formula, symmetry, functional, remark, energy of formation [eV per atom]
Hf₂ZrSnS₈, P1, rev-vdW-DF2, -, -1.37
Mg₂SiTe₄, I-42m, WC, -, -0.43
KCu₄Bi₃, P4/mmm, GGA-PBEsol, -, 0.08
ZrWCrC, P-6m2, WC, doubtful: it includes the strain energy of another functional's geometry, 0.01
Sr₂Au₃Ag₄, Fmmm, HSE06 hybrid DFT, -, -0.32
ordered Sb₄Se₀.₅S₂.₅, C2/m, mBEEF, doubtful: it includes the strain energy of another functional's geometry, -0.07
B₄Al₃Sb₄As₃, Imm2, r2SCAN meta-GGA, -, 0.16
NiGaO₃, P6₃/mmc, r2SCAN meta-GGA, -, -1.46